DFT results

Within r2SCAN+D3(BJ), NaIBr2 (space group P63/mmc) is found to have a harmonic mean of the directional hole effective masses of 1.317 m_0.
A sheet of NpO2F2 (space group R-3m) (2 layers) was studied in HSE06+D3(BJ), where its harmonic mean of the directional hole effective masses equals 5.257 m_0 and its largest atomic spin magnetic moment equals 0.816 Bohr magnetons.
β-Sn3N4 (space group No. 176) was studied in r²SCAN (remark: doubtful), where its harmonic mean of the directional hole effective masses equals 2.595 m_0.
Cd4As5P3 (space group P1) was studied in GLLB-SC (remark: doubtful), where its harmonic mean of the directional hole effective masses equals 0.641 m_0.
Within rVV10, a two-dimensional structure of trigonal PoBiBr (space group No. 156) (2-layer slab) is found to have a harmonic mean of the directional hole effective masses of 0.354 m_0.
A two-dimensional structure of monoclinic CdHgTe2 (space group No. 14) (2-layer slab) was studied in GAM, where its harmonic mean of the directional hole effective masses equals 0.272 m_0.
Within optB88-vdW, tetragonal Cs2CuAuCl6 (space group No. 139) is found to have a harmonic mean of the directional hole effective masses of 0.544 m_0.
Within PBEsol, rhombohedral Na2TiTeO6 (space group No. 148) is found to have a harmonic mean of the directional hole effective masses of 2.387 m_0, a Voigt–Reuss–Hill shear modulus of 79.01 GPa, a VRH-averaged elastic modulus E of 201.8 GPa, a C11 of 288.3 GPa and a C12 of 89.30 GPa.